First-principles data

## NaAgIn2Se4 in P2/m
r2SCAN+rVV10 results
formation enthalpy: -0.74 eV per atom

## Sr2AuScO4 in I4/mcm
r²SCAN results
bulk modulus B0: 95 GPa

## NiCu11Al8 in R-3m
r²SCAN results
bulk modulus B0: 145 GPa

## InTaO3 in Fd-3m, cubic
r²SCAN results
bulk modulus B0: 140 GPa